Simulation summary

r2SCAN gives a freestanding sheet of MoWS₃Se a lattice constant a of 3.214 Å, a lattice constant b of 5.566 Å and a height between the outermost atoms of 3.265 Å.

vdW-DF3-opt1 gives TlZnCl3 (C2/m) a theoretical band gap of 3.88 eV.